{"compound": "hydroxylated α-cristobalite SiO₂(101) with 4.9 single silanols per nm²", "system": "reaction O-H* + SiMe3Cl + H2O → O-SiMe3* + HCl + H2O (first ligand exchange), periodic surface cell, 1.63 nm²", "method": "HSE06-D3(BJ)//r²SCAN+rVV10", "remark": "not checked against measurements", "co-adsorption energy of both molecules before reaction (negative if bound) [eV]": -1.34, "reaction energy (from the separated reactants to the separated products) [eV]": -0.29, "reaction energy (from the separated reactants to the separated products, at the best site found) [eV]": -0.38, "reaction energy (from the separated reactants to the adsorbed products, before desorption) [eV]": -1.14, "desorption energy of both gaseous products [eV]": 0.85}
{"compound": "hydrogen-terminated silicon (110) with one Si-H bond per top-layer atom", "system": "etch step (*Si)(*SiH)SiF2 + HF(g) + NH3(g) → (*SiH)SiF3 + *SiH + NH3(g) (HF breaking the Si-Si back bond, with NH3 as the proton's relay; once the site has reacted with 1 HF), supercell cross-section 1.25 nm²", "method": "HSE06-D3(BJ)//r²SCAN+rVV10", "remark": "not checked against measurements", "co-adsorption energy of both molecules before reaction (negative if bound) [eV]": -0.90, "reaction energy (from the separated reactants to the separated products) [eV]": -1.75, "reaction energy (from the separated reactants to the adsorbed products, before desorption) [eV]": -2.02, "desorption energy of the gaseous product [eV]": 0.27}